[LDA] WAs2 (C2/m), +2.4% biaxial strain in the (001) plane, other dimensions held: D(E) averaged from about 0.2 eV below to about 0.2 eV above EF = 0.459 states/eV per atom
[r²SCAN] Al6Ga2Fe (P-62m): D(E) averaged from about 0.2 eV below to about 0.2 eV above EF = 0.260 states/eV per atom, spin polarisation in the vicinity of the Fermi level = 3.32 %, GH = 44.32 GPa, Hill Young's modulus EH = 114.1 GPa, stiffness matrix element C11 = 173.5 GPa, stiffness matrix element C12 = 66.06 GPa
[LDA (VWN)] ordered MgIn0.75Ga0.25 (P4/mmm): D(E) averaged from about 0.2 eV below to about 0.2 eV above EF = 0.362 states/eV per atom
[r²SCAN+rVV10] Bi3PtNi (P2_1/m), at p = 4 GPa: D(E) averaged from about 0.2 eV below to about 0.2 eV above EF = 0.441 states/eV per atom